compound, system, method, remark, "log10 of the first-order rate constant for reaction of the adsorbed species, in s⁻¹, at 250 °C"
amorphous SiO2 with 4.1 OH per nm², "reaction O-[C4H12NSi]* + AlMe3 → O-AlMe2* + [C4H12NSi]Me (AlMe3 = trimethylaluminium) at a full inhibitor layer of bis(dimethylamino)dimethylsilane (bound by SiMe2(NMe2)2 + H* → SiC4H12N* + C2H7N; 2.1 per nm²), less one molecule per cell,, 1.45 nm² cell, gas at 10 Pa", transition-state theory on ωB97M-V//r2SCAN+rVV10, not checked against measurements; one patch of a glass that a learned potential made; the reference layer relaxed to a lower form; the slab has a lower form; with estimated vibrations, -7.2
"β-Si3N4(0001) with 6.0 OH and 6.0 NH per nm², carrying the product of O-H* + MoO2(acac)2 → O-MoO2(acac)* + Hacac", "reaction MoO2(acac)* + H2 → MoHO(OH)(acac)*, 1.50 nm² cell, gas at 10 Pa", transition-state theory on optB88-vdW//r2SCAN+rVV10, not checked against measurements; the slab has a lower form; with estimated vibrations, -5.1